According to PBE+D3(BJ), GaP has a calculated electronic band gap of 1.65 eV. As measured, it has a band gap of 2.27 eV (zincblende, 300 K).
At the HSE06@PBE level, Cd5S4Se in Imm2 shows a calculated electronic band gap of 1.79 eV.